PBEsol predicts that CrInO3 (R3c) (remark: doubtful) has a hole mass (harmonic mean over directions) of 3.457 m_e.

PBE gives HfPb2Se6Sn (P4/mmm) (at 2.5 GPa) a volume of 28.2 Å³/atom.